{"formula": "Ge(100)-p(2×2) (clean, buckled dimers)", "case": "surface Ge atom (bonded to 3 Ge, and to N of the adsorbate; 0.6 Å below the adsorbate-free surface's top heavy atom) beside the adsorbed product of the step Hf(NMe2)3* → Hf(NMe2)2* + NMe2* (earlier: Hf(NMe2)4 dissociates at its bond to NMe2), coverage 0.78 per nm²", "xc": "r2SCAN on r2SCAN+rVV10 geometries", "remark": "the product may have lower forms", "ground-state Bader charge of Ge [e]": 0.17, "QTAIM charge of Ge in the presence of the core hole, including the hole's charge [e]": -0.05}